Simulation summary

Formula  Symmetry  Functional  Remark  Heat of formation [eV atom⁻¹]
rhombohedral Cd1 Mg4 Pd3  R-3m  PET-OMat-S (machine-learned potential)  -  -0.57
triclinic Ag2 Ba1 Hf1 S2 Se1 Te1  P1  PBEsol  -  -0.97
C14H12Ag2F6N4S4  P-1  rVV10  -  -0.37
monoclinic C2H4N4  Cc  HSE06+D3(BJ)  doubtful: it includes the strain energy of another functional's geometry  0.03